DFT results

r²SCAN run on monoclinic HfO2, defect pair of a carbon-for-oxygen substitution and a fluorine-for-oxygen substitution (C_O–F_O), q = -1, 4-fold and 3-fold coordinated O sites, host O–Hf bond lengths 2.14–2.25 Å and 2.04–2.14 Å, respectively finished: Bader charge of Hf (one atom 1.7 Å from the defect's centre) = 2.52 e, Bader charge of Hf (one atom 1.8 Å from the defect's centre) = 2.49 e, Bader charge of O (mean over 2 atoms 2.7 Å from the defect's centre) = -1.33 e, Bader charge of Hf (one atom 2.7 Å from the defect's centre) = 2.53 e, Bader charge of O (one atom 2.9 Å from the defect's centre) = -1.35 e, Bader charge of O (one atom 3.0 Å from the defect's centre) = -1.34 e